Calculated properties

## monoclinic (P21/c) ZrO2 with La on 12.5% of the cation sites and compensating vacancies on 3.12% of the O sites, with the dopants clustered on neighbouring sites, stress-free, Zr28La4O62 cell
HSE06 hybrid DFT results
remark: not checked against measurements; a more distorted form of the stress-free monoclinic phase is lower
shortest edge of the pseudocubic cell: 5.215 Å
middle edge of the pseudocubic cell: 5.234 Å
longest edge of the pseudocubic cell: 5.402 Å

## antipolar orthorhombic (Pbca) ZrO2 doped with 3.12 cat.% Mg, charge-compensated by oxygen vacancies on 1.56% of the O sites, clamped to the polar phase's (111) plane at +2% biaxial strain, in its own lowest orientation, one quasi-random Zr31MgO63 cell
DFT-LDA results
remark: not checked against measurements
shortest edge of the pseudocubic cell: 5.041 Å
middle edge of the pseudocubic cell: 5.074 Å
longest edge of the pseudocubic cell: 5.254 Å

## Hf0.5Zr0.5O2:Si (6.25 cat%) in the monoclinic P21/c phase, clamped to the polar phase's (111) plane at +1% biaxial strain, in its own lowest orientation, one quasi-random Hf15Zr15Si2O64 cell
r2SCAN meta-GGA results
remark: not checked against measurements; the monoclinic phase is strongly distorted
shortest edge of the pseudocubic cell: 5.051 Å
middle edge of the pseudocubic cell: 5.215 Å
longest edge of the pseudocubic cell: 5.428 Å

## tetragonal (P42/nmc) ZrO2 with Sc on 6.25% of the cation sites and compensating vacancies on 1.56% of the O sites, clamped to the polar phase's (111) plane at +2% biaxial strain, in its own lowest orientation, one quasi-random Zr30Sc2O63 cell
r2SCAN meta-GGA results
remark: not checked against measurements; the tetragonal cell is distorted, and is tetragonal only on average
shortest edge of the pseudocubic cell: 5.120 Å
middle edge of the pseudocubic cell: 5.135 Å
longest edge of the pseudocubic cell: 5.248 Å

## tetragonal HfO2 in P42/nmc with La at 12.5% and Ce at 6.25% of the cation sites and O vacancies at 3.12% of the O sites for charge neutrality, stress-free, one quasi-random Hf26La4Ce2O62 cell
DFT-LDA results
remark: not checked against measurements; the tetragonal cell is distorted, and is tetragonal only on average
shortest edge of the pseudocubic cell: 5.086 Å
middle edge of the pseudocubic cell: 5.116 Å
longest edge of the pseudocubic cell: 5.169 Å

## antipolar orthorhombic (Pbca) ZrO2 doped with 6.25 cat.% Gd, charge-compensated by oxygen vacancies on 1.56% of the O sites, clamped to the polar phase's (111) plane at +2% biaxial strain, in its own lowest orientation, one quasi-random Zr30Gd2O63 cell
r2SCAN meta-GGA results
remark: not checked against measurements
shortest edge of the pseudocubic cell: 5.121 Å
middle edge of the pseudocubic cell: 5.171 Å
longest edge of the pseudocubic cell: 5.319 Å

## t-HfO2:Be (P42/nmc) with 9.38% Be on the cation sublattice and 4.69% charge-compensating V_O on the O sublattice, stress-free, one quasi-random Hf29Be3O61 cell
DFT-LDA results
remark: not checked against measurements; the tetragonal cell is distorted, and is tetragonal only on average
shortest edge of the pseudocubic cell: 5.000 Å
middle edge of the pseudocubic cell: 5.012 Å
longest edge of the pseudocubic cell: 5.110 Å

## antipolar orthorhombic (Pbca) HfO2 doped with 3.12 cat.% Cd, charge-compensated by oxygen vacancies on 1.56% of the O sites, stress-free, one quasi-random Hf31CdO63 cell
r2SCAN meta-GGA results
remark: not checked against measurements
shortest edge of the pseudocubic cell: 5.008 Å
middle edge of the pseudocubic cell: 5.082 Å
longest edge of the pseudocubic cell: 5.234 Å

## t-ZrO2:Be (P42/nmc) with 6.25% Be on the cation sublattice and 3.12% charge-compensating V_O on the O sublattice, stress-free, one quasi-random Zr30Be2O62 cell
DFT-LDA results
remark: not checked against measurements
shortest edge of the pseudocubic cell: 5.024 Å
middle edge of the pseudocubic cell: 5.026 Å
longest edge of the pseudocubic cell: 5.081 Å

## 25% Zr-substituted monoclinic HfO2, P21/c, with dopant layers occupying successive neighbouring cation planes perpendicular to c of the polar phase, stress-free, Hf24Zr8O64 cell
DFT-LDA results
shortest edge of the pseudocubic cell: 5.057 Å
middle edge of the pseudocubic cell: 5.152 Å
longest edge of the pseudocubic cell: 5.221 Å

## polar orthorhombic (Pca21) ZrO2 with Si on 6.25% of the cation sites, clamped to the polar phase's (001) plane at -1% biaxial strain, in its own lowest orientation, one quasi-random Zr30Si2O64 cell
DFT (PBEsol) results
remark: not checked against measurements
shortest edge of the pseudocubic cell: 4.988 Å
middle edge of the pseudocubic cell: 5.081 Å
longest edge of the pseudocubic cell: 5.237 Å

## tetragonal Hf0.5Zr0.5O2 in P42/nmc with non-compensating O vacancies at 4.69% of the O sites, stress-free, one quasi-random Hf16Zr16O61 cell
DFT-LDA results
remark: not checked against measurements
shortest edge of the pseudocubic cell: 5.009 Å
middle edge of the pseudocubic cell: 5.010 Å
longest edge of the pseudocubic cell: 5.093 Å